According to PBE0-D3(BJ), gaseous SiCl3(iPr-amd) (iPr-amd: N,N'-diisopropylacetamidinato) has a dipole moment of 7.10 D, a HOMO energy of -7.04 eV, a calculated HOMO-LUMO gap of 6.22 eV, a zero-point energy of 662.0 kJ/mol, a standard entropy at 298 K of 569 J/(mol K) and a harmonic wavenumber of the strongest infrared band of 1534 cm-1.
According to r2SCAN+rVV10, AlMe2Cl adsorbed on bare Si0.5Ge0.5(100), with buckled dimers (p(2×2)) (coverage 0.82 per nm², intact) (remark: this method missed its lab check; one random arrangement of the alloy; counts from the monomer, though the vapour can be largely dimers; at best metastable, as a reacted form is lower in r2SCAN+rVV10) has an adsorption energy (negative if bound) of -1.83 eV.
According to RPBE, an individual ruthenium atom adsorbed on the (110) surface of molybdenum under an equibiaxial compressive strain of 1.5% (remark: the same calculation in r2SCAN+rVV10 missed its lab check on metal adatoms) has an adsorption energy from the free atom (negative if bound) of -5.757 eV.
At the r2SCAN ΔSCF on r2SCAN+rVV10 geometries level, a Cl atom (bonded to Al, and to Si of the surface) of intact adsorbed AlMe2Cl on bare NiSi(010), in the setting Pnma, whose b is the shortest axis (coverage 0.89 per nm²) (remark: not checked against measurements; the thin slab distorts; the surface is metastable, as it has a lower form; at best metastable, as a reacted form is lower) shows a core-level Cl 2p3/2 binding-energy shift (relative to Cl bonded to Al in gaseous AlMe2Cl, after adding the adsorbate-free surface's work function) of -1.22 eV, an initial-state part of the Cl 2p3/2 shift (relative to Cl bonded to Al in gaseous AlMe2Cl, after adding the adsorbate-free surface's work function) of 1.59 eV and a final-state (screening) part of the Cl 2p3/2 shift (relative to Cl bonded to Al in gaseous AlMe2Cl, after adding the adsorbate-free surface's work function) of -2.81 eV.
At the ωB97M-V//ωB97X-D3(BJ) level, the gas-phase dissociative electron attachment e⁻ + AlMe2(NCO) → AlMe(NCO)⁻ + CH3 (remark: not checked against measurements) shows a thermochemical threshold energy at 0 K of 2.06 eV.
According to r2SCAN+rVV10, wurtzite-type GaN with scandium substituted on 8.33% of the cation sites ((0001) film, +1% biaxial strain, one Ga₄₄Sc₄N₄₈ SQS) has a density of 5.795 g/cm³, an effective polar phonon frequency (perpendicular to c) of 538 cm-1 and an effective polar phonon frequency (along c) of 507 cm-1.
According to HSE06 (partly with r2SCAN force constants) + T-matrix and Boltzmann transport, the indium monovacancy (V_In) in IGZO (R3m) (ordered structure, charge state -3, phonon-carrier scattering neglected, defect concentration 1×10²⁰ cm⁻³, directionally averaged) (remark: the same calculation in r2SCAN missed its lab check on dopants that give free carriers; the defect's scattering is probably a little low; the real, disordered material conducts heat much less well; a lower structure may have been missed; this charge state may not be the stable one) has a lattice thermal conductivity at 200 K of 25.5 W/(m K), a lattice thermal conductivity at 400 K of 13.2 W/(m K) and a lattice thermal conductivity at 600 K of 9.02 W/(m K).
At the rev-vdW-DF2 level, the platinum (111) surface with adsorbed PF₃ (slab cell with a surface area of 1.29 nm²) (remark: a forced packing, past saturation) shows a mean adsorption energy per adsorbate (negative if bound) (6.2 per nm²) of -1.15 eV and a mean adsorption energy per adsorbate (negative if bound) (7.0 per nm²) of -0.86 eV.